Simulation summary

a single gas-phase pair of neutral Ag and Ba atoms (lowest electronic state found, relative to the separated-atom limit) was studied in scalar-relativistic r²SCAN (remark: not checked against measurements), where its interaction energy at a separation of 1.4 Å equals 48.15 eV, its interaction energy at a separation of 1.5 Å equals 31.69 eV, its interaction energy at a separation of 1.6 Å equals 20.83 eV, its interaction energy at a separation of 1.8 Å equals 8.786 eV, its interaction energy at a separation of 2 Å equals 3.313 eV and its interaction energy at a separation of 2.2 Å equals 0.627 eV. a single gas-phase pair of neutral P and Br atoms (lowest electronic state found, relative to the separated-atom limit) was studied in scalar-relativistic LDA (remark: not checked against measurements), where its interaction energy at a separation of 0.5 Å equals 1060.5 eV, its interaction energy at a separation of 0.6 Å equals 592.8 eV, its interaction energy at a separation of 0.7 Å equals 349.9 eV, its interaction energy at a separation of 0.8 Å equals 220.7 eV, its interaction energy at a separation of 0.9 Å equals 145.4 eV and its interaction energy at a separation of 1 Å equals 97.08 eV. Within scalar-relativistic CCSD(T), an isolated pair of neutral Br and Ir atoms (lowest electronic state found, relative to the separate atoms) (remark: not checked against measurements; lacks spin-orbit coupling, which matters here) is found to have an interaction energy at a separation of 1.8 Å of 1.309 eV, an interaction energy at a separation of 2 Å of -1.850 eV and an interaction energy at a separation of 2.2 Å of -2.815 eV. a single gas-phase pair of neutral Fe and Rh atoms (lowest electronic state found, relative to the separated-atom limit) was studied in scalar-relativistic LDA (remark: not checked against measurements), where its interaction energy at a separation of 1.2 Å equals 33.15 eV, its interaction energy at a separation of 1.3 Å equals 17.61 eV, its interaction energy at a separation of 1.4 Å equals 8.506 eV, its interaction energy at a separation of 1.5 Å equals 2.890 eV, its interaction energy at a separation of 1.6 Å equals -0.645 eV and its interaction energy at a separation of 1.8 Å equals -4.200 eV. a single gas-phase pair of neutral He and In atoms (lowest electronic state found, relative to the separated-atom limit) was studied in scalar-relativistic r²SCAN (remark: not checked against measurements), where its interaction energy at a separation of 2.2 Å equals 0.331 eV, its interaction energy at a separation of 2.4 Å equals 0.177 eV, its interaction energy at a separation of 2.6 Å equals 0.095 eV and its interaction energy at a separation of 2.8 Å equals 0.050 eV. a single gas-phase pair of neutral Si and Ge atoms (lowest electronic state found, relative to the separated-atom limit) was studied in scalar-relativistic Hartree-Fock (remark: not checked against measurements), where its interaction energy at a separation of 1.8 Å equals 1.209 eV and its interaction energy at a separation of 2 Å equals -0.689 eV. a single gas-phase pair of neutral Mn and Ba atoms (lowest electronic state found, relative to the separated-atom limit) was studied in scalar-relativistic r²SCAN (remark: not checked against measurements), where its interaction energy at a separation of 1.3 Å equals 39.17 eV, its interaction energy at a separation of 1.4 Å equals 24.93 eV, its interaction energy at a separation of 1.5 Å equals 15.79 eV, its interaction energy at a separation of 1.6 Å equals 9.971 eV, its interaction energy at a separation of 1.8 Å equals 3.708 eV and its interaction energy at a separation of 2 Å equals 1.163 eV. an isolated pair of neutral I and Ba atoms (lowest electronic state found, relative to the separate atoms) was studied in scalar-relativistic LDA (remark: not checked against measurements), where its interaction energy at a separation of 0.8 Å equals 798.3 eV, its interaction energy at a separation of 0.9 Å equals 515.9 eV, its interaction energy at a separation of 1 Å equals 340.3 eV, its interaction energy at a separation of 1.1 Å equals 232.4 eV, its interaction energy at a separation of 1.2 Å equals 162.8 eV and its interaction energy at a separation of 1.3 Å equals 115.8 eV.